Computed values

When the reaction H* → H(g) (desorption of a radical) at a surface Si atom on H-covered 4H-SiC(0001) (0.98 nm² cell) is calculated with ωB97M-V//r2SCAN+rVV10 (remark: not checked against measurements), the desorption reaction energy is 4.18 eV.
When the reaction H* → H(g) (desorption of a radical) at a surface As adatom on otherwise clean GaAs(111)B-2×2 (a neighbouring As bears nothing, 1.66 nm² cell) is calculated with rev-vdW-DF2//r2SCAN+rVV10 (remark: not checked against measurements; the surface rearranged as it relaxed), the desorption reaction energy is 1.34 eV.
We ran rev-vdW-DF2//r2SCAN+rVV10 on the reaction Cl* → Cl(g) (desorption of a radical) at a surface Ga atom on otherwise H-passivated GaN(0001) slab with the 2×2 N-adatom structure (1.05 nm² cell) (remark: not checked against measurements) and found that its desorption reaction energy is 4.82 eV.
We ran RPBE//r2SCAN+rVV10 on the reaction CH3* → CH3(g) (desorption of a radical) at a surface Ga atom on otherwise adsorbate-free GaP(001) in the 2×4 mixed-dimer structure (a neighbouring P bears nothing, 2.36 nm² cell) (remark: not checked against measurements) and found that its desorption reaction energy is 1.15 eV.